- α-cristobalite SiO2(101) with 4.9 single silanols per nm², band of the Mo-C stretch of C bonded to Mo and O (the lower in wavenumber of 2 such; one mode per cell) at the reacting site after the step Mo(CO)6 → Mo(CO)5* + CO, 1.6 nm² cell: GGA-PBEsol (remark: such values missed their lab check in r2SCAN+rVV10; the product may have lower forms) harmonic wavenumber 424 cm-1